DFT results

Crystal; Symmetry; System; Theory; Remark; Result
magnesium gold phosphide MgAu₄P₂; P4₂/mnm; -; DFT-PBEsol; -; formation energy -0.06 eV/atom
yttrium scandium gallium nitride YScGa₂N₄; R3m; -; DFT-PBEsol; -; volume 11.1 Å3/atom
NbZrCN; Pmma; biaxial ε∥ = +1%, (001) plane; DFT (LDA); -; N(E) within ~0.2 eV of EF 0.264 states/eV per atom
C₁₀H₁₄MgN₄O₈; P1̄; +1.5% equibiaxial strain in (001), other strain components zero; SevenNet-l3i5+D3(BJ) (machine-learned potential); -; "E(ε) − E(0) 0.499 meV/atom; average in-plane stress (tensile positive) 0.568 GPa"
manganese aluminum titanium oxide MnAl₂TiO₆; R3; -; DFT (r2SCAN); not the ground state; net magnetization 0.50 Bohr magnetons per atom
Rb₂SiSb₂; Ibam; -; hybrid DFT (HSE06); -; volume 39.6 Å3/atom
B19 AuTi; Pmma; +1.5% axial strain in the [010] direction; PBEsol+DMFT; -; "long-time d-shell moment in the paramagnet (maximum over sites) 0.595 μ_B; maximum instantaneous local moment of a d shell 1.748 μ_B; mass enhancement factor 1.630"
intermetallic Ta₅VCr₂; I4/mmm; -; hybrid DFT (HSE06); -; volume 15.8 Å3/atom
cesium osmium fluoride CsOsF₆; R3̄m; -0.5% axial strain in the [11̄00] direction; OFR2; doubtful; electron effective mass 5.68 m0
KBaP; F-43m; -2.4% biaxial strain in the (110) plane; DFT-PBEsol; -; electron effective mass 0.26 m0
BaSrLaBiO6; Cm; on the lattice of BaSrLaTaO6; B1WC; -; "strong optical absorption onset E_onset at 10 μm⁻¹ 4.506 eV; optical reflectance for 589 nm light 11.76 %; real part of the complex refractive index at 589 nm 2.044; imaginary refractive index (589 nm) 0.000; real part of the complex refractive index at 193 nm 2.188; imaginary refractive index (193 nm) 0.083"
NbSr₄Sb₃O₁₄; Cm; biaxial ε∥ = -1%, (001) plane; SevenNet-l3i5 (machine-learned potential); -; "E(ε) − E(0) 2.303 meV/atom; average in-plane stress (tensile positive) -2.569 GPa"